Calculated properties

An N atom (in C5H16NSi2; bonded to H and 2 Si, and to Ru of the surface) of reacted SiMe3(NHSiMe3) (split into C5H16NSi2 (on Ru) and CH3 (on Ru)) on bare RuAl(110) surface (coverage 1.00 per nm²) was studied in RPBE ΔSCF on r2SCAN+rVV10 geometries (remark: not checked against measurements; other products may be lower), where its core-level N 1s binding-energy shift (relative to N bonded to H and 2 Si in gaseous SiMe3(NHSiMe3), after adding the adsorbate-free surface's work function) equals -0.45 eV. Within r2SCAN+rVV10, a freestanding (011)-oriented HfO₂ thin film 12 cation layers thick, cut from the ferroelectric orthorhombic Pca2_1 phase (polar axis c, 1×2 cell, with 1 × (O²⁻ added on the positive face and O²⁻ taken off on the negative face) per 74 Å² cell) (remark: not checked against measurements) is found to have an avg. O bond length (O CN = 2, negative polar face) of 2.01 angstrom, an average Bader charge of 2-fold cation-coordinated oxygen at the negatively polarized surface of -1.27 e, an avg. O bond length (O CN = 3, negative polar face) of 2.11 angstrom and an average Bader charge of 3-fold cation-coordinated oxygen at the negatively polarized surface of -1.31 e. The reaction C3H9Si* + H2 → C3H10Si + H* at a full inhibitor layer of (dimethylamino)trimethylsilane (bound by SiMe3(NMe2) + H* → SiC3H9* + C2H7N; 2.7 per nm²) on amorphous Al2O3 with 7.2 OH per nm² (1.11 nm² cell, gas at 10 Pa) was studied in transition-state theory on HSE06-D3(BJ)//r2SCAN+rVV10 (remark: r2SCAN+rVV10 missed its lab check on layers' densities and losses; one patch of a glass that a learned potential made; the slab has a lower form; with estimated vibrations), where its log10 of the site-normalised net rate (s⁻¹) at 150 °C, parallel reactions not considered equals -24.8, its log10 of the site-normalised net rate (s⁻¹) at 250 °C, parallel reactions not considered equals -19.6, its log10 of the site-normalised net rate (s⁻¹) at 350 °C, parallel reactions not considered equals -16.0 and its log10 of the site-normalised net rate (s⁻¹) at 450 °C, parallel reactions not considered equals -13.4. Within scalar-relativistic r2SCAN, the Fe + Rh system (two neutral atoms in free space) (lowest electronic state found, the interaction energy over the bare nuclei's repulsion) (remark: not checked against measurements) is found to have a ratio of the interatomic potential to the unscreened nuclear Coulomb repulsion at 0.25 Å of 0.175, a ratio of the interatomic potential to the unscreened nuclear Coulomb repulsion at 0.3 Å of 0.135, a ratio of the interatomic potential to the unscreened nuclear Coulomb repulsion at 0.35 Å of 0.106, a ratio of the interatomic potential to the unscreened nuclear Coulomb repulsion at 0.4 Å of 0.0839, a ratio of the interatomic potential to the unscreened nuclear Coulomb repulsion at 0.45 Å of 0.0674 and a ratio of the interatomic potential to the unscreened nuclear Coulomb repulsion at 0.5 Å of 0.0550. The reaction O-H* + SiMe3(NMe2) → O-SiMe3* + HNMe2 (SiMe3(NMe2) = (dimethylamino)trimethylsilane) on amorphous RuO₂ film on Ru(0001) bearing 3.8 OH/nm² (model of the native oxide on Ru) (1.57 nm² cell) was studied in RPBE//r2SCAN+rVV10 (remark: not checked against measurements; its electronic state is in doubt; one patch of a glass that a learned potential made; other bonds change too), where its adsorbed-product state energy with respect to the isolated reactants equals -0.24 eV, its E(separated products) − E(separated reactants) equals -0.07 eV and its ΔE_des (gaseous product) equals 0.18 eV. gaseous Ru(NH2)2 (name: diamidoruthenium) was studied in binary-encounter-Bethe (BEB) theory on Hartree-Fock orbitals with an ωB97M-V threshold (remark: not checked against measurements; Hartree-Fock's electronic state may differ from DFT's; a ground state's spin is unsure), where its k_ion (Maxwellian electrons, kBT = 2 eV) equals 5.4e-16 m³/s, its k_ion (Maxwellian electrons, kBT = 3 eV) equals 3.4e-15 m³/s, its k_ion (Maxwellian electrons, kBT = 5 eV) equals 1.9e-14 m³/s and its k_ion (Maxwellian electrons, kBT = 10 eV) equals 8.4e-14 m³/s. MoF₃ adsorbed on the Si-terminated Mo₅Si₃(110) surface was studied in rev-vdW-DF2, where its change in zero-point energy upon adsorption equals 0.05 eV, its net adsorbate charge (Bader partitioning of the electron density) equals -0.72 e, its ΔΦ (after minus before adsorption) at one adsorbate per 1.01 nm² equals 0.68 eV and its highest unscaled harmonic adsorbate frequency ω_max equals 626 cm^-1. A Si atom (bonded to 3 O at 1.63 to 1.65 Å and 1 Si at 2.39 Å; 1.8 Å from the defect's centre; 0.1 Å into the amorphous SiO2 from the interface) at a Si vacancy (charge 0; 0.6 Å into the Si from the interface) in a stack of SiO₂-covered Si(001) (model #3) was studied in r2SCAN ΔSCF on HSE06 geometries (remark: atoms' shifts narrowly missed their lab check; one small model of the interface; includes a wider rearrangement of the stack; atoms move off their sites; the frozen core made Si's shifts 12% too large in test molecules; includes this model's interface dipole), where its binding-energy shift of the Si 2p photoemission line from its mean position in the defect-free Si interior equals 3.04 eV. The reaction H* + H* → H2(g) (recombinative desorption) with one atom from each of two neighbouring top atoms that aren't dimerised (SiH-H and SiH-H) on H-terminated Si(001)-(2×1) (2.36 nm² cell) was studied in transition-state theory on ωB97M-V//r2SCAN+rVV10 (remark: r2SCAN+rVV10 missed its lab check on barriers; a lower path may exist), where its log10 k (k in s⁻¹) at 400 °C equals -8.5, its log10 k (k in s⁻¹) at 600 °C equals -3.5, its log10 k (k in s⁻¹) at 800 °C equals -0.3 and its log10 k (k in s⁻¹) at 1000 °C equals 1.9. Within LAK on r2SCAN geometries, a Ga atom (bonded to 4 O; 2.60 Å from the defect) at interstitial H (charge -1; as a hydroxyl; nearest metals Zn at 2.4 Å, Ga at 2.6 Å, In at 2.6 Å, In at 2.7 Å and Ga at 2.9 Å) in a-InGaZnO₄ at a low density of 5.24 g/cm³ (remark: such values missed their lab check; a learned potential made the glass; metals trap two of the electrons, and in HSE06 such forms are almost never as stable as charge +1; the sign means little, as η is near 1) is found to have a NQCC C_Q for Ga-71 of 11.0 MHz. aqueous [Ni(H2P2O7)(H2O)5] (octahedral, triplet, ligand bound by 1 phosphoryl O, protonated at phosphoryl O ×2; ligand, in any protonation state: pyrophosphate) was studied in B3LYP-D4/C-PCM with no outer waters, where its largest harmonic wavenumber equals 3823 cm^-1. Within r2SCAN meta-GGA, H interstitial in 1:2:1 (In:Ga:Zn) amorphous In-Ga-Zn oxide (mean over sites) (remark: a learned potential made the glass; not checked against measurements; some of its traps are shallow in r2SCAN, and may ionise in a larger cell) is found to have a relative energy of OH beside two trapped electrons with respect to the hydride (q = -1) of -0.22 eV. the gas-phase reaction CdH2 → Cd + H2 was studied in CCSD(T)//PBE0-D3(BJ) (remark: not checked against measurements), where its ΔH(298 K) of reaction equals -64.8 kJ/mol. Cd on the Si site in zincblende Si₀.₅Ge₀.₅ (an ordered alloy, net spin 2 μB at charge 0 and 1 μB at charge -1) was studied in DD-r2SCAN (remark: the spin is unsure; such values missed their lab check), where its vertical PL energy, conduction band electron captured by the defect at q = 0 equals 0.73 eV, its vertical optical transition energy for electron ionization at q = -1 equals 0.87 eV, its photon energy of vertical emission on hole capture at charge -1, if radiative equals 0.22 eV and its vertical absorption energy for exciting a valence band electron to the defect at charge 0 equals 0.37 eV. Within r2SCAN meta-GGA, a stack of pseudomorphic In0.5Ga0.5P on GaAs(001) (interface 1) (remark: the alloy is an ordered stand-in; not checked against measurements) is found to have a conduction band offset (CBM of In0.5Ga0.5P less that of GaAs) of 0.20 eV. Within r2SCAN+rVV10//rev-vdW-DF2, SiCl3CH3 adsorbed on Si-terminated tetragonal WSi2(112) (remark: the same calculation in rev-vdW-DF2 missed its lab check on binding energies) is found to have an adsorption Gibbs free energy ΔG_ads(T, p) at T = 200 °C and p = 10 Pa, harmonic approximation of 0.75 eV, an adsorption Gibbs free energy ΔG_ads(T, p) at T = 300 °C and p = 10 Pa, harmonic approximation of 0.99 eV and an adsorption Gibbs free energy ΔG_ads(T, p) at T = 400 °C and p = 10 Pa, harmonic approximation of 1.22 eV. Within scalar-relativistic CCSD(T), the P + Ag system (two neutral atoms in free space) (lowest electronic state found, relative to the separate atoms) (remark: not checked against measurements) is found to have an interaction energy at a separation of 1.2 Å of 40.66 eV, an interaction energy at a separation of 1.3 Å of 25.67 eV, an interaction energy at a separation of 1.4 Å of 15.97 eV, an interaction energy at a separation of 1.5 Å of 9.843 eV, an interaction energy at a separation of 1.6 Å of 5.650 eV and an interaction energy at a separation of 1.8 Å of 1.062 eV. Within r2SCAN meta-GGA, an O atom (bonded to 3 In; 3.80 Å from the defect) at an O vacancy holding two H (charge +2; as one H on metal and a hydroxyl; the missing O was bonded to 4 In; nearest metals In at 2.1 Å, In at 2.2 Å, In at 2.3 Å, In at 2.7 Å and In at 3.6 Å) in a-InGaZnO (In:Ga:Zn = 4:1:1) (remark: not checked against measurements; a learned potential made the glass; includes a lasting rearrangement of the glass; without the cell's charged background, about 0.2 eV higher per unit of positive charge; with the core hole its sign may differ) is found to have an O 1s XPS binding energy shift (initial-state approximation) referenced to the mean of all O sites in the defect-free film of -0.22 eV and an initial-state contribution to the O 1s binding energy shift, referenced to the same atom with no defect present of -0.03 eV. Within r2SCAN meta-GGA, Fe at an interstitial site in 4H-silicon carbide (net spin 3 μB at charge +1 and 2 μB at charge 0, in a metastable form at charge 0) (remark: such values missed their lab check) is found to have a PL FWHM (0 K, electron capture, initial charge +1) of 0.29 eV and a PL band width W(0 K) for hole capture by the 0 state of 0.39 eV. Within r2SCAN meta-GGA, F at an interstitial site neighboring the vacancy in germanium-I (net spin 1 μB at charge 0 and 2 μB at charge -1) (remark: the spin is unsure; depends on the cell's size; such barriers missed their lab check, and real ones can be far lower) is found to have an activation barrier for capture of an electron at charge 0, Marcus model of 0.31 eV. cleavage of oxygen from surface-bound OSiO, with SiO and O both staying adsorbed, on NbSi₂(101̄2) terminated by silicon was studied in optB88-vdW//rev-vdW-DF2 (remark: the same calculation in rev-vdW-DF2 missed its lab check; the surface itself rearranges; the barrier may be too low, as DFT didn't follow the whole path), where its forward activation barrier from the adsorbed reactant equals 0.53 eV. Within ωB97M-V//r2SCAN+rVV10, the reaction Mg* + 2 Cl* + 2 CH3OH(g) → Mg vacancy + Mg(OCH3)2(g) + 2 HCl(g) at a top Mg atom (originally bonded to 5 Cl) on MgCl₂(101̄4) (1.56 nm² cell) (remark: r2SCAN+rVV10 missed its lab check on which materials etch) is found to have a net reaction energy per atom removed of 5.15 eV. solid Zr(C7H7)(C5H5) (C7H7 has SMILES C1=CC=C[CH-]C=C1) (molecular crystal, space group Pnma, 4 formula units per primitive cell) was studied in r2SCAN-D4//rev-vdW-DF2 (remark: the same calculation in rev-vdW-DF2 missed its lab check on differences between like compounds), where its sublimation energy excluding zero-point and thermal contributions equals 95.2 kJ/mol, its sublimation enthalpy ΔH_sub at 298 K equals 89.2 kJ/mol and its DFT-D4 dispersion term in the electronic sublimation energy equals 52.3 kJ/mol. S substituting for Co at the coincidence interface of Si-terminated CoSi2(111) with Si-terminated 3C-SiC(111) (one solute atom per 1.10 nm², matched at 9:13 surface cells, rotated by 13.9°, SiC strained by 1.5% and 1.5%) was studied in r2SCAN meta-GGA (remark: this method missed its lab check; an idealized interface, with no sites tried inside the SiC), where its ΔW_sep per solute atom (Rice-Wang), solute on the CoSi₂ fracture surface, negative for embrittlement equals -1.81 eV and its change in ideal work of separation per unit area on solute segregation, solute remaining on the CoSi₂ surface equals -0.26 J/m².